First-principles data

Calculations on the reaction AlH3(N(CH3)3)* → AlH3* + N(CH3)3* on Al-terminated γ-TiAl(110) precovered with 7.3 Br per nm² (1.37 nm² cell) with rev-vdW-DF2 (remark: the layer has a lower arrangement that the search missed; the barrier may be too high, as the path starts above the reactants' lowest state; the saddle has no imaginary mode on a rigid slab; the surface itself rearranges; counts from the reactant's rearranged layer; the top may be too high, as its layer is in a higher form than the reactant's; may include a further rebuilding of the surface) yield a breaking Al-N bond distance at the TS of 3.38 Å, a net charge on the adsorbate at the saddle point (Bader partitioning) of -0.88 e and a ΔE$_{ZPE}$‡ for the forward reaction of -0.08 eV.

With optB88-vdW//rev-vdW-DF2, we obtain for the reaction SiCl4* → SiCl3* + Cl* on Si-terminated NiSi2(111) precovered with 1.7 PF3 per nm² (1.15 nm² cell) (remark: the same calculation in rev-vdW-DF2 missed its lab check on clean surfaces' barriers; only an estimate, as no saddle converged) an activation energy from the adsorbed reactant of 0.46 eV and a change in apparent activation energy relative to the clean surface, both measured from the gas phase of -0.26 eV.